DFT results

V7Ge [Pm-3] by r2SCAN -> net moment 0.00 μB/atom
Ba3In2O5Te [P4/mmm] by r2SCAN -> net moment 0.00 μB/atom
La2Zn2O5 [C2/c] by r2SCAN -> net moment 0.00 μB/atom
Ba2ScPaO6 [Fm-3m] by r2SCAN -> net moment 0.00 μB/atom
InSn2As [I-42d] by r²SCAN+rVV10 -> net moment 0.00 μB/atom
LaTiSb3 [Pbcm] by r²SCAN+rVV10 -> net moment 0.00 μB/atom
Ba2Zr3ReF20 [P1] by r2SCAN (remark: the magnetic order is undecided) -> net moment 0.12 μB/atom
Hf2Zn3Al3 [P4mm] by r2SCAN -> net moment 0.00 μB/atom